First-principles data

a-InGaZnO4, In atom (neighbours O at 2.05, 2.11, 2.15, 2.15 and 2.26 Å; nearest metal Zn at 3.02 Å; 3.24 Å from the defect) at interstitial H (charge 0; as H on metal; nearest metals Zn at 1.7 Å, Zn at 1.8 Å, In at 2.4 Å, Zn at 2.5 Å and In at 3.2 Å)
functional: DFT (r2SCAN)
remark: a learned potential made the glass; this form is never the stable one in HSE06
net s spin on the atom (in its PAW sphere): -0.001 electrons
net p spin on the atom (in its PAW sphere): -0.002 electrons
net d spin on the atom (in its PAW sphere): 0.000 electrons

amorphous gallium-zinc oxide (5:1 Ga:Zn), O atom (neighbours Ga at 1.86 Å (which has 4 O), Ga at 1.89 Å (3 O), Ga at 1.91 Å (5 O); 3.21 Å from the defect) at an O vacancy (charge +1; the missing O was bonded to 3 Ga; nearest metals Ga at 1.6 Å, Ga at 1.7 Å, Ga at 2.6 Å, Ga at 3.3 Å and Ga at 3.4 Å)
functional: LAK on r²SCAN geometries
remark: a learned potential made the glass; the structure isn't a minimum in HSE06; this form is never the stable one in HSE06
net s spin on the atom (in its PAW sphere): 0.002 electrons
net p spin on the atom (in its PAW sphere): 0.046 electrons

amorphous indium-gallium oxide (2:1 In:Ga), In atom (neighbours O at 2.04, 2.11, 2.16, 2.16 and 2.18 Å; nearest metal Ga at 3.09 Å; 2.27 Å from the defect) at an O vacancy (charge +1; the missing O was bonded to 2 In and 2 Ga; nearest metals In at 1.8 Å, Ga at 2.0 Å, In at 2.3 Å, Ga at 2.8 Å and Ga at 3.4 Å)
functional: DFT (r2SCAN)
remark: a learned potential made the glass; it may ionize in a larger cell; this form is never the stable one in HSE06
net s spin on the atom (in its PAW sphere): 0.013 electrons
net p spin on the atom (in its PAW sphere): 0.013 electrons
net d spin on the atom (in its PAW sphere): 0.006 electrons

amorphous gallium-zinc oxide (1:5 Ga:Zn), Ga atom (neighbours O at 1.86, 1.86 and 1.87 Å; nearest metal Zn at 2.96 Å; 1.63 Å from the defect) with the most spin in its sphere at an O vacancy (charge +1; the missing O was bonded to 2 Ga and 1 Zn; nearest metals Ga at 1.6 Å, Zn at 2.0 Å, Ga at 2.9 Å, Zn at 3.0 Å and Ga at 3.4 Å)
functional: LAK on r²SCAN geometries
remark: a learned potential made the glass; this form is never the stable one in HSE06
net s spin on the atom (in its PAW sphere): 0.102 electrons
net p spin on the atom (in its PAW sphere): 0.103 electrons
net d spin on the atom (in its PAW sphere): 0.006 electrons

non-crystalline In–Ga–Zn oxide with [In]:[Ga]:[Zn] = 1:1:2, In atom (neighbours O at 2.06, 2.22, 2.26, 2.33, 2.52 and 2.55 Å; nearest metal Zn at 2.77 Å; 2.78 Å from the defect) with the most spin in its sphere at an O vacancy (charge +1; the missing O was bonded to 2 In and 2 Zn; nearest metals Zn at 1.7 Å, In at 2.3 Å, In at 2.8 Å, Zn at 3.1 Å and Ga at 3.1 Å)
functional: LAK on r²SCAN geometries
remark: a learned potential made the glass; it may ionize in a larger cell; this form is never the stable one in HSE06
net s spin on the atom (in its PAW sphere): 0.086 electrons
net p spin on the atom (in its PAW sphere): 0.047 electrons
net d spin on the atom (in its PAW sphere): 0.002 electrons

non-crystalline In–Ga–Zn oxide with [In]:[Ga]:[Zn] = 1:3:2, Ga atom (neighbours O at 1.81, 1.86 and 1.87 Å; H at 1.69 Å; nearest metal Ga at 2.84 Å; 1.69 Å from the defect) at an O vacancy holding one H (charge 0; as H on metal; the missing O was bonded to 2 Ga and 1 Zn; nearest metals Ga at 1.7 Å, Ga at 1.8 Å, Zn at 2.0 Å, Ga at 3.5 Å and Zn at 3.6 Å)
functional: DFT (r2SCAN)
remark: a learned potential made the glass; this form is never the stable one in HSE06
net s spin on the atom (in its PAW sphere): -0.005 electrons
net p spin on the atom (in its PAW sphere): 0.005 electrons
net d spin on the atom (in its PAW sphere): 0.017 electrons

amorphous indium-gallium oxide (1:5 In:Ga), In atom (neighbours O at 2.10, 2.12, 2.18, 2.20, 2.26 and 2.38 Å; nearest metal Ga at 2.95 Å; 4.54 Å from the defect) at an O vacancy holding one H (charge 0; as H on metal; the missing O was bonded to 3 Ga; nearest metals Ga at 1.7 Å, Ga at 1.8 Å, Ga at 2.2 Å, Ga at 3.4 Å and Ga at 3.5 Å)
functional: DFT (r2SCAN)
remark: a learned potential made the glass; it may ionize in a larger cell; this form is never the stable one in HSE06
net s spin on the atom (in its PAW sphere): 0.003 electrons
net p spin on the atom (in its PAW sphere): 0.001 electrons
net d spin on the atom (in its PAW sphere): 0.000 electrons

non-crystalline In–Ga–Zn oxide with [In]:[Ga]:[Zn] = 4:1:1, O atom (neighbours In at 2.07 Å (which has 5 O), In at 2.08 Å (5 O), In at 2.14 Å (6 O); 2.42 Å from the defect) at an O vacancy (charge +1; the missing O was bonded to 3 In and 1 Zn; nearest metals In at 2.0 Å, In at 2.3 Å, Zn at 2.4 Å, In at 2.4 Å and Zn at 3.2 Å)
functional: HSE06 on r²SCAN geometries
remark: a learned potential made the glass; it may ionize in a larger cell; this form is never the stable one in HSE06
net s spin on the atom (in its PAW sphere): 0.006 electrons
net p spin on the atom (in its PAW sphere): 0.035 electrons

non-crystalline In–Ga–Zn oxide with [In]:[Ga]:[Zn] = 5:1:6, O atom (neighbours Zn at 1.87 Å (which has 4 O), Zn at 1.96 Å (4 O), In at 2.10 Å (5 O); H at 2.27 Å; 2.27 Å from the defect) at interstitial H (charge 0; as H on metal; nearest metals Zn at 1.8 Å, Zn at 1.8 Å, In at 2.1 Å, Zn at 2.9 Å and In at 3.5 Å)
functional: DFT (r2SCAN)
remark: a learned potential made the glass; the structure isn't a minimum in HSE06; this form is never the stable one in HSE06
net s spin on the atom (in its PAW sphere): 0.003 electrons
net p spin on the atom (in its PAW sphere): 0.119 electrons

amorphous Ga2O3, Ga atom (neighbours O at 1.82, 1.86, 1.92, 1.99 and 2.21 Å; nearest metal Ga at 3.09 Å; 4.5 Å from the defect) at an O vacancy (charge +1; the missing O was bonded to 3 Ga; nearest metals Ga at 1.8 Å, Ga at 1.8 Å, Ga at 2.8 Å, Ga at 3.1 Å and Ga at 3.6 Å)
functional: LAK on r²SCAN geometries
remark: a learned potential made the glass; this form is never the stable one in HSE06
net s spin on the atom (in its PAW sphere): 0.004 electrons
net p spin on the atom (in its PAW sphere): 0.004 electrons
net d spin on the atom (in its PAW sphere): 0.001 electrons

non-crystalline In–Ga–Zn oxide with [In]:[Ga]:[Zn] = 1:3:6, O atom (neighbours Ga at 1.89 Å (which has 4 O), Ga at 1.90 Å (3 O), Zn at 2.22 Å (4 O), Zn at 2.32 Å (5 O); 2.78 Å from the defect) at an O vacancy (charge +1; the missing O was bonded to 2 Ga and 1 Zn; nearest metals Ga at 1.8 Å, Zn at 2.2 Å, Ga at 2.3 Å, Zn at 3.1 Å and Ga at 3.1 Å)
functional: HSE06 on r²SCAN geometries
remark: a learned potential made the glass; it may ionize in a larger cell; this form is never the stable one in HSE06
net s spin on the atom (in its PAW sphere): 0.010 electrons
net p spin on the atom (in its PAW sphere): 0.063 electrons

amorphous gallium-zinc oxide (1:1 Ga:Zn), H atom (neighbours Ga at 1.57 Å (which has 3 O); nearest O at 2.78 and 2.79 Å) at an O vacancy holding one H (charge 0; as H on metal; the missing O was bonded to 1 Ga and 3 Zn; nearest metals Ga at 1.9 Å, Zn at 2.4 Å, Zn at 2.6 Å, Ga at 2.8 Å and Zn at 2.9 Å)
functional: HSE06 on r²SCAN geometries
remark: a learned potential made the glass; this form is never the stable one in HSE06
net s spin on the atom (in its PAW sphere): 0.002 electrons

non-crystalline In–Ga–Zn oxide with [In]:[Ga]:[Zn] = 1:2:1, Zn atom (neighbours O at 1.92, 2.01, 2.05 and 2.14 Å; nearest metal Ga at 2.82 Å; 1.84 Å from the defect) at an O vacancy (charge +1; the missing O was bonded to 1 In and 2 Zn; nearest metals Zn at 1.8 Å, In at 1.8 Å, Zn at 1.9 Å, Ga at 3.5 Å and Ga at 3.7 Å)
functional: LAK on r²SCAN geometries
remark: a learned potential made the glass; this form is never the stable one in HSE06
net s spin on the atom (in its PAW sphere): 0.010 electrons
net p spin on the atom (in its PAW sphere): 0.010 electrons
net d spin on the atom (in its PAW sphere): 0.012 electrons

amorphous indium-zinc oxide (1:5 In:Zn), O atom (neighbours Zn at 1.89 Å (which has 3 O), Zn at 1.91 Å (4 O), In at 2.03 Å (4 O); 3.22 Å from the defect) at an O vacancy (charge +1; the missing O was bonded to 1 In and 3 Zn; nearest metals Zn at 1.3 Å, Zn at 1.7 Å, Zn at 2.3 Å, In at 2.6 Å and Zn at 3.3 Å)
functional: LAK on r²SCAN geometries
remark: a learned potential made the glass; it may ionize in a larger cell; this form is never the stable one in HSE06
net s spin on the atom (in its PAW sphere): 0.002 electrons
net p spin on the atom (in its PAW sphere): 0.040 electrons

non-crystalline In–Ga–Zn oxide with [In]:[Ga]:[Zn] = 1:4:1, Ga atom (neighbours O at 1.85, 1.86 and 1.88 Å; nearest metal Ga at 2.92 Å; 1.64 Å from the defect) with the most spin in its sphere at an O vacancy (charge +1; the missing O was bonded to 3 Ga; nearest metals Ga at 1.6 Å, Ga at 1.8 Å, Ga at 2.4 Å, Ga at 3.6 Å and Ga at 3.7 Å)
functional: LAK on r²SCAN geometries
remark: a learned potential made the glass; this form is never the stable one in HSE06
net s spin on the atom (in its PAW sphere): 0.070 electrons
net p spin on the atom (in its PAW sphere): 0.085 electrons
net d spin on the atom (in its PAW sphere): 0.012 electrons